With PBEsol on HSE06 geometries, we obtain for N in an interstitial position (Nᵢ) in IGZO [#10] (Ga and Zn ordered in rows, charge +1, spin 1, about Cs symmetry, nucleus: O with 1 Zn at 2.00 Å and 3 In at 2.14 to 2.17 Å, 2.84 Å from the atom with the most spin, mean of 2 alike) (remark: this charge is never the stable one) an isotropic ¹⁷O hyperfine coupling a of -3.44 MHz, an axial ¹⁷O hyperfine coupling b (A∥ = a + 2b) of -2.46 MHz, a quadrupole coupling eQVzz/h of ¹⁷O of 0.85 MHz and a net spin on the atom (in its Voronoi cell) of 0.035 electrons.
Calculations on the formation of the FeO(OH)⁺/OH⁻ ion pair in electron collisions with free FeO(OH)₂ molecules with PBE0-D3(BJ)//ωB97X-D3(BJ) (remark: not checked against measurements) yield a thermochemical threshold energy at 0 K of 10.92 eV.
With harmonic transition-state theory on optB88-vdW//rev-vdW-DF2, we obtain for the reaction SiClOC(CH3)(CHC(CH3)(O))* → acac* + SiCl* on Ru/Si-terminated CsCl-type RuSi(110) (acac: acetylacetonate) (remark: the same calculation in rev-vdW-DF2 missed its lab check on barriers; no saddle was found on the path) a log10 of the forward rate constant in s⁻¹ (200 °C) of 6.5, a log10 of the forward rate constant in s⁻¹ (300 °C) of 7.8, a log10 of the forward rate constant in s⁻¹ (400 °C) of 8.8 and a log10 of the backward rate constant in s⁻¹ (300 °C, per site at unit coverages) of 11.9.
With optB88-vdW//r²SCAN+rVV10, we obtain for tricarbonyl(trimethylenemethane)ruthenium adsorbed on a full inhibitor layer of 1-hexyne (bound by BuCCH → C6H9* + ½ H2; 6.3 per nm²), less one molecule per cell, on clean Ru(0001) surface (1.57 nm² cell) (remark: not checked against measurements) a molecular adsorption energy (negative if bound) of -0.56 eV.
With HSE06 ΔSCF on r²SCAN+rVV10 geometries, we obtain for a C atom (in C10H31N5Ta; bonded to 3 H and N; one of 10 alike) of reacted Ta(NMe2)5 (turned into C10H31N5Ta (with H from the slab, on Hf and O)) on hydroxylated (1̄11) surface of monoclinic HfO₂ with 2.3 terminal and 2.3 bridging OH groups per nm² (coverage 0.76 per nm²) (remark: not checked against measurements; other products may be lower) a core-level C 1s binding-energy shift (relative to C bonded to 3 H and N in gaseous Ta(NMe2)5) of -0.60 eV.
Calculations on a surface Mo atom (bonded to 10 Mo, and to Cl and Al of the adsorbate; 0.1 Å above the adsorbate-free surface's top heavy atom; one of 2 alike) beside reacted AlCl3 (split into AlCl (on Mo) and 2 × Cl (on Mo)) on clean Mo(110) surface (coverage 0.89 per nm²) with r²SCAN ΔSCF on r²SCAN+rVV10 geometries (remark: its lab check passed, but had no case like this; other products may be lower) yield a core-level Mo 3d5/2 binding energy (from the Fermi level, calibrated to one measured line) of 227.68 eV, a core-level Mo 3d5/2 binding-energy shift (relative to the substrate's own line) of -0.22 eV, an initial-state part of the Mo 3d5/2 shift (relative to the substrate's own line) of -0.11 eV and a final-state (screening) part of the Mo 3d5/2 shift (relative to the substrate's own line) of -0.11 eV.
Calculations on Zn(C₂H₅)₂ adsorbed on the Ni(111) surface with r²SCAN+rVV10//rev-vdW-DF2 (remark: the same calculation in rev-vdW-DF2 missed its lab check on binding energies; some starts fell apart, so it may be short-lived) yield a harmonic free energy of adsorption at 10 Pa (200 °C) of -0.26 eV, a harmonic free energy of adsorption at 10 Pa (300 °C) of 0.00 eV and a harmonic free energy of adsorption at 10 Pa (400 °C) of 0.25 eV.
With B2GP-PLYP-D3(BJ)//ωB97X-D3(BJ), we obtain for the gas-phase dissociative ionization e⁻ + Ga(NMe2)3 → Ga(NMe2)2⁺ + NMe2 + 2 e⁻ (remark: not checked against measurements) a thermochemical threshold energy at 0 K of 9.35 eV.
Calculations on an In atom (bonded to 5 O; 3.75 Å from the defect) at interstitial H (charge -1; as H on metal; nearest metals Ga at 1.7 Å, Ga at 1.7 Å, Ga at 2.8 Å, Ga at 3.1 Å and Zn at 3.3 Å) in amorphous mixed oxide of indium, gallium and zinc in the atomic proportions 2:1:1 with HSE06 on r²SCAN geometries (remark: such values missed their lab check, which had only other elements; a learned potential made the glass; usually not the lowest form at this charge; the sign means little, as η is near 1) yield a quadrupole coupling C_Q of ¹¹⁵In of -169 MHz.
With BEEF-vdW on rescaled rev-vdW-DF2 geometries, we obtain for the Mo_Ta defect 4.2 Å beneath the Si-terminated (101̄2) surface of TaSi₂ (remark: the same calculation in rev-vdW-DF2 missed its lab check on pure metals) a substitution energy (Mo taken from solid Mo, Ta returned to solid Ta) of 0.15 eV.
With HSE06, we obtain for V_O defect in the interface region of a-SiO₂ on a-InGaZnO₄, interface model 2 (4.2 Å into the amorphous InGaZnO4 from interface 1, at a site bonded to 3 Ga) (remark: one site in one model; one charge is only metastable; the glass itself may hold the carrier; includes a wider rearrangement of the stack; not converged with the cell's size; a lower structure may be missing; this method missed its lab check; includes rebonding) a mass-weighted displacement ΔQ between the charge states (+2/0) of 28.2 amu^½ Å.
With PBE0-D3(BJ), we obtain for the gas-phase reaction Be(OtBu)2 → Be(OH)(OtBu) + Me2C=CH2 (remark: not checked against measurements) an activation enthalpy at 298 K (one step) of 250.1 kJ/mol and an activation entropy at 298 K and 1 bar (one step) of 11 J/(mol K).
With RPBE, we obtain for the Σ25(430)[001] symmetric tilt GB in bcc W (remark: not checked against measurements) a work of separation of 4.75 J/m².
Calculations on an interstitial Be impurity in hydrogenated silicon carbonitride dielectric (amorphous SiCN:H, [H] = 39 at.%) (charge 0, mean over cells) with r2SCAN (remark: the glass is a bond-switching model) yield a Bader charge of Be (at the start of migration) of 1.70 e, a net spin moment (at the start of migration) of 0 μB, a distance from Be to its nearest atom (at the start of migration) of 1.42 Å and a strain energy of the glass (at the start of migration) of 5.06 eV.
Calculations on an adlayer of atomic N on Al/Ni-terminated NiAl(110) (0.94 nm² cell) with rev-vdW-DF2 (remark: not checked against measurements; the surface itself rearranges) yield a mean formation energy per adsorbate (6.4 per nm², against N2(g)) of -0.20 eV and a mean formation energy per adsorbate (10.7 per nm², against N2(g)) of -0.17 eV.
Calculations on the reaction TiCpCl* → TiCl* + (Cp)* on Si-terminated C54-TiSi2(111) precovered with 8.8 Si per nm² (1.36 nm² cell) with rev-vdW-DF2 (remark: this method puts whole depositions too far uphill) yield a reaction energy (each species adsorbed separately) of 0.87 eV.
With r²SCAN+rVV10, we obtain for monoclinic (P21/c) Hf0.5Zr0.5O2 with Zn on 3.12% of the cation sites and compensating vacancies on 1.56% of the O sites (clamped to the polar phase's (001) plane at +2% biaxial strain, in its own lowest orientation, one quasi-random Zr16Hf15ZnO63 cell) an effective coordination number of O of 3.4 and a mean bond length of O of 2.130 Å.
With PBE0-D3(BJ)//ωB97X-D3(BJ), we obtain for the gas-phase dissociation SiH2(NEt2)2 → SiH(NEt2)2 + H (remark: not checked against measurements) a bond dissociation energy at 0 K of 3.72 eV.
Calculations on a Pd-on-Cu substitution (PdCu) in copper dialuminide [#140] with PBEsol + defect scattering theory (remark: not checked against measurements) yield a residual resistivity in the dilute limit (averaged over directions) of 1.17 μΩ cm per at.%.
Calculations on HfCl₄ adsorbed on bare Si(111), with adatoms and rest atoms (2×2) (coverage 0.65 per nm², intact) with r²SCAN+rVV10 (remark: partly dissociated, with a bond stretched by over 18%; at best metastable, as a reacted form is lower in r2SCAN+rVV10) yield a shortest bond from adsorbate Hf to surface Si of 2.73 Å, a shortest bond from adsorbate Cl to surface Si of 2.25 Å and a largest change in Hf-Cl bond length on adsorption of 0.419 Å.
Calculations on bulk P4mm BaTiO₃ (at -1% biaxial strain in its (001) plane) with r²SCAN+rVV10 (remark: not checked against measurements) yield an edge a of its 5-atom cell of 3.926 Å, an edge b of its 5-atom cell of 3.926 Å and an edge c of its 5-atom cell of 4.118 Å.
With r2SCAN, we obtain for S on N's site in wurtzite GaN [P63mc] (charge +1) (remark: such values missed their lab check) an initial-state N 1s binding-energy shift from the perfect crystal (mean over 9 atoms 3.2 Å from the defect's centre) of 0.45 eV and an initial-state N 1s binding-energy shift from the perfect crystal (mean over 2 atoms 3.3 Å from the defect's centre) of 0.47 eV.
With scalar-relativistic ωB97M-V, we obtain for the isolated neutral Ta–Ta diatomic system (lowest electronic state found, relative to the separate atoms) (remark: not checked against measurements) an interaction energy (0.9 Å apart) of 435.2 eV and an interaction energy (1 Å apart) of 256.0 eV.
With r²SCAN-D4//ωB97X-D3(BJ), we obtain for gaseous AlMe2F (name: fluorodimethylaluminium) (remark: not checked against measurements; the ion is at best metastable) an adiabatic electron affinity of 0.21 eV and an anion vertical detachment energy of 0.99 eV.
With ωB97X-D3(BJ), we obtain for the reactant complex of the gas-phase ligand exchange Rh(C2H4)2(acac) + AlH3 → RhH(C2H4)2 + AlH2(acac) (singlet; acac: acetylacetonate) a Al-O distance (bond that the reaction forms) of 3.21 Å and a Al-O Mayer bond order (bond that the reaction forms) of 0.00.
With LAK on r²SCAN geometries, we obtain for an O atom (neighbours Ga at 1.83 Å (which has 4 O), Ga at 1.88 Å (4 O), Ga at 1.94 Å (3 O); 2.7 Å from the defect) at an O vacancy (charge +1; the missing O was bonded to 3 Ga; nearest metals Ga at 1.8 Å, Ga at 1.9 Å, Ga at 2.9 Å, Zn at 3.7 Å and Ga at 3.7 Å) in a-Ga-Zn-O (cation ratio Ga:Zn = 5:1) (remark: not checked against measurements; a learned potential made the glass; this form is never the stable one in HSE06) an isotropic ¹⁷O hyperfine coupling of -93.0 MHz, a principal ¹⁷O hyperfine value (smallest in size) of -84.0 MHz, a principal ¹⁷O hyperfine value (middle in size) of -84.0 MHz and a principal ¹⁷O hyperfine value (largest in size) of -110 MHz.
Calculations on a Si dangling bond (backed by three Si) near the interface of Al2O3 on Si(001) (0.5 Å into the Si from interface 2, the lower (001) face of Si against Al2O3, total charge 0, reaction: Si• + HF → Si-F + H) with RPBE (remark: one path at one site in one model; the released atom ends up bonded, not free; an end point may not be fully relaxed; the path dips below its end; the products have a lower arrangement; not checked against measurements) yield a reaction energy (final less initial state) of -0.30 eV.
With LDA, we obtain for wurtzite ZnO with Be on 8.33% of the cation sites (stress-free, one quasi-random Zn44Be4O48 cell, uniform polarization reversal through the layered hexagonal structure) (remark: not checked against measurements) a switching barrier of 155.4 meV per formula unit, an energy of the reversed state relative to the start, with the dopants left in place of 0.0 meV per formula unit and a spontaneous polarization (half the charge switched along c) of 90.8 μC/cm².
Calculations on a C atom (in C4H14N3Zr; bonded to 3 H and N; one of 4 alike) of the adsorbed product of the step O-Zr(NMe2)3* + NH3 → O-Zr(NH2)(NMe2)2* + HNMe2 (earlier: Zr(NMe2)4 binds at O-H and loses NMe2 as HNMe2) on OH-terminated α-cristobalite SiO₂(101) bearing 4.9 single Si–OH groups per square nanometer (coverage 0.61 per nm²) with r²SCAN ΔSCF on r²SCAN+rVV10 geometries (remark: its lab check passed, but had no case like this; the product may have lower forms) yield a core-level C 1s binding energy (from the vacuum level of the adsorbate-free surface, calibrated to one measured line) of 290.77 eV.
Calculations on the gas-phase reaction Ge(NMe2)3(OiPr) → Ge(NMe2)2(OiPr) + NMe2 with a collision-limit estimate on r²SCAN-D4//PBE0-D3(BJ) (remark: not checked against measurements) yield a log10 of an upper bound on the high-pressure rate constant in s⁻¹ (200 °C) of -8.6, a log10 of an upper bound on the high-pressure rate constant in s⁻¹ (300 °C) of -3.5 and a log10 of an upper bound on the high-pressure rate constant in s⁻¹ (400 °C) of 0.1.
With r2SCAN, we obtain for an undercoordinated Si atom with three O neighbours near the interface in model 4 of SiO₂ on Si(001) (3.8 Å into the amorphous SiO2 from interface 1, total charge 0, reaction: Si• + H2 → Si-H + H) (remark: one path at one site in one model; the same calculation in HSE06 missed its lab check) an energy of the initial state relative to the neutral dangling bond alone and H2 in the gas of 0.10 eV, an energy of the transition state relative to the neutral dangling bond alone and H2 in the gas of 0.50 eV, an energy of the final state relative to the neutral dangling bond alone and H2 in the gas of 0.39 eV and a reaction energy from separated reactants to separated products of 0.39 eV.
With rev-vdW-DF2//r²SCAN+rVV10, we obtain for (cyclopentadienyl)tris(dimethylamido)hafnium adsorbed on a full inhibitor layer of HCOOH (bound by HCOOH → CHO2* + ½ H2; 6.7 per nm²), less one molecule per cell, on clean Cu(111) surface (1.48 nm² cell) (remark: not checked against measurements; the inhibitors move aside, over an unknown barrier) a molecular adsorption energy (negative if bound) of -0.80 eV.